Computed values

When electrons in BrNTh in P4/nmm, #129 is calculated with HSE06 + spin-orbit coupling, the Seebeck coefficient at 600 K and a carrier concentration of 1e+18 cm⁻³ is -519 μV/K, the Seebeck coefficient at 600 K and a carrier concentration of 1e+19 cm⁻³ is -323 μV/K and the Seebeck coefficient at 600 K and a carrier concentration of 1e+20 cm⁻³ is -145 μV/K.